N on O's site in LiTlNd2Mo4O16 (C2/c) (site 8f at 0.15 0.17 0.04) was studied in HSE06 (remark: further charges may be stable; 4f levels left out), where its trap level Et − Ev (3+/2+) equals 0.56 eV, its trap depth Ec − Et (3+/2+) equals 3.25 eV, its trap level Et − Ev (2+/+) equals 0.69 eV, its trap depth Ec − Et (2+/+) equals 3.12 eV, its trap level Et − Ev (+/-) equals 1.11 eV and its trap depth Ec − Et (+/-) equals 2.70 eV. The (101) surface of anti-Ruddlesden–Popper Ca4As2O (I4/mmm) (ending in CaO over Ca and, on the other side, ending in Ca over As) was studied in r²SCAN, where its mean specific surface energy equals 0.82 J m⁻² and its average isotropic surface stress (positive = tensile) equals 0.3 N/m. Within HSE06, a random alloy of La1.792Lu0.208O3 (Ia-3) is found to have a calculated energy band gap of 4.88 eV. A Fe atom occupying a Be lattice site in SiS2-type BeI2 was studied in r2SCAN+rVV10 with HSE06 band edges, where its trap level Et − Ev (+/0) equals 0.88 eV, its trap depth Ec − Et (+/0) equals 3.90 eV, its trap level Et − Ev (0/-) equals 3.31 eV and its trap depth Ec − Et (0/-) equals 1.47 eV. Within HSE06, AuAt (#12) is found to have a calculated Eg (monolayer) of 1.94 eV. C18H18ClFeN (P-1) was studied in r2SCAN+rVV10, where its cell volume per atom equals 8.9 Å3/atom. An Al self-interstitial in SrAl2O4 (#4) (in the growth that favours it most) was studied in r2SCAN with HSE06 band edges (remark: further charges may be stable), where its formation energy at the VBM for charge state +3 equals -9.28 eV, its formation energy at the VBM for charge state +2 equals -5.30 eV and its formation energy at the VBM for charge state +1 equals -1.35 eV. Within r2SCAN+rVV10, Ca2LaCu2Ge2 (#166) is found to have a monolayer thickness excluding van der Waals radii of 7.63 Å, a monolayer strain on release from the crystal of 1.0 %, a d_interlayer (bulk) of 11.46 Å and a closest atomic contact between neighboring layers of 4.31 Å. A Ga–Au defect pair (Ga_Si–Au_Si) in c-Si was studied in HSE06, where its binding energy of the complex for (Au_Si-Ga_Si)^{+} formed from Au_Si^{+} + Ga_Si^{-} + h⁺ (positive means attraction) equals 1.26 eV, its binding energy of the complex for (Au_Si-Ga_Si)^{0} formed from Au_Si^{+} + Ga_Si^{-} (positive means attraction) equals 1.05 eV, its binding energy of the complex for (Au_Si-Ga_Si)^{-} formed from Au_Si^{0} + Ga_Si^{-} (positive means attraction) equals 0.57 eV and its binding energy of the complex for (Au_Si-Ga_Si)^{2-} formed from Au_Si^{-} + Ga_Si^{-} (positive means attraction) equals 0.16 eV. A (331)-oriented surface of InWO4 (#65) (O-terminated, with InWO2 beneath) was studied in r2SCAN+U, where its surface energy σ equals 1.19 J m⁻². Within HSE06, a (110)-oriented surface of Ca4PNSe (#63) (terminated by half a layer of Ca, with Ca beneath, from the bulk band edges) is found to have an ionization potential (IP) of 2.41 eV. Within r2SCAN+rVV10, a (001)-oriented surface of Ba2Bi3 (#71) (Ba-terminated, with 3 Bi beneath) is found to have a surface energy σ of 0.84 J m⁻². Within r²SCAN, a (111)-oriented surface of YPd2Sn (#225) (terminated by half a layer of Sn, with Pd beneath) is found to have a work function Φ of 4.49 eV. A (10-12)-oriented surface of HoCuSi (#194) (CuSi-terminated, with 2 Ho beneath) was studied in r²SCAN, where its isotropic surface stress f (tensile positive) equals 1.5 N/m. Within HSE06, Nb on Hf's site next to interstitial F in monoclinic HfO2 (P21/c) (remark: Nb_Hf–F_i can rearrange into a lower defect; F_i can rearrange into a lower defect) is found to have a binding energy of the complex for (Nb_Hf-F_i)^{0} formed from Nb_Hf^{+} + F_i^{-} (positive means attraction) of 0.31 eV, a binding energy of the complex for (Nb_Hf-F_i)^{-} formed from Nb_Hf^{0} + F_i^{-} (positive means attraction) of 0.12 eV and a binding energy of the complex for (Nb_Hf-F_i)^{2-} formed from Nb_Hf^{-} + F_i^{-} (positive means attraction) of -0.02 eV. The Mg vacancy in Na14Mg2Te9 (#147) was studied in r2SCAN+rVV10 with HSE06 band edges (remark: further charges may be stable), where its number of unpaired electrons in the +2 charge state equals 0.00, its number of unpaired electrons in the -1 charge state equals 1 and its number of unpaired electrons in the -2 charge state equals 0.00. The dilute limit of Nb doping in cubic Laves phase LaAl2 (#227) was studied in r²SCAN (remark: it replaces Al), where its ΔH_sol at saturation equals 0.80 eV and its volume change equals 1.7 Å³ per solute atom. The (101) surface of YRh2Ge2 (I4/mmm) (ending in Y over Rh) was studied in r²SCAN, where its work function Φ equals 2.82 eV. A Se atom occupying an As lattice site in SrAs (#189) (site 4h at 1/3 2/3 0.21) was studied in r2SCAN+rVV10 with HSE06 band edges (remark: further charges may be stable), where its trap level Et − Ev (0/-) equals 0.23 eV and its trap depth Ec − Et (0/-) equals 0.43 eV. Within HSE06, a (100)-oriented surface of Ga4Sb3As (#215) (terminated by half a layer of SbAs, with 2 Ga beneath, from the bulk band edges) is found to have an electron affinity (EA) of 4.44 eV. Zn on Ag's site in Ag2ZnSnS4 (I-42m) was studied in HSE06 (remark: further charges may be stable), where its trap level Et − Ev (+/0) equals 1.32 eV and its trap depth Ec − Et (+/0) equals 0.02 eV. Nb7Se12 (#12) was studied in r2SCAN+rVV10, where its formation enthalpy equals -1.03 eV/atom. Within HSE06, Br on S's site in BiAl2S4 (P4/nnc) is found to have a trap level Et − Ev (+/-) of 2.52 eV and a trap depth Ec − Et (+/-) of 0.85 eV. Within r²SCAN, the neutral Sn vacancy in Pt2Sn3 (#194) (site 4f at 1/3 2/3 0.57, Sn-rich) is found to have a formation energy without structural relaxation of 1.88 eV and a variation of the total magnetic moment of 0.0 μB. The (001) surface of Sr2Cu2ZnO2S2 (I4/mmm) (ending in half a plane of Cu over S, from the bulk band edges) was studied in HSE06, where its electron affinity (EA) equals 2.47 eV. Within r²SCAN, the (111) surface of SnS2 (Fd-3m) (ending in half a plane of Sn over 4 S, from the bulk band edges) is found to have an ionization potential (IP) of 6.41 eV. As measured, SnS2 (P-3m1) has an ionisation energy of 6.44 eV (single crystal, 300 K, slight surface contamination, possible band bending, XPS). Within HSE06, a (010)-oriented surface of LuYO2(O2) (#8) (LuYO2(O2)-terminated, with LuYO2(O2) beneath, from the bulk band edges) is found to have an electron affinity (EA) of -0.23 eV. A (101)-oriented surface of vysotskite (PdS) (Pd-terminated, with 2 S beneath, from the bulk band edges) was studied in HSE06, where its electron affinity (EA) equals 5.28 eV. A H–vacancy defect pair (H_i–V_O) in rutile TiO2 was studied in HSE06 (remark: sensitive to the host's soft mode; the atom fills the vacancy), where its binding energy of the complex for (V_O-H_i)^{+} formed from V_O^{+} + H_i^{0} (positive means attraction) equals 0.81 eV and its binding energy of the complex for (V_O-H_i)^{0} formed from V_O^{0} + H_i^{0} (positive means attraction) equals 0.80 eV. Within r2SCAN+rVV10 with HSE06 band edges, the Cs vacancy in CsErCdTe3 (#63) (in the growth that favours it most) is found to have a midgap formation energy of 0.11 eV. A (101)-oriented surface of AgTa2F12 (#2) (terminated by 2 F, with F beneath, from the bulk band edges) was studied in HSE06, where its ionization potential (IP) equals 10.72 eV. Within HSE06, a Zr–N defect pair (Zr_La–N_O) in hexagonal La2O3 (#164) is found to have a metastable trap level Et − Ev (+/0) of 1.89 eV, a metastable trap depth Ec − Et (+/0) of 3.42 eV, a metastable trap level Et − Ev (0/-) of 4.91 eV, a metastable trap depth Ec − Et (0/-) of 0.39 eV, a metastable trap level Et − Ev (-/2-) of 4.91 eV and a metastable trap depth Ec − Et (-/2-) of 0.39 eV.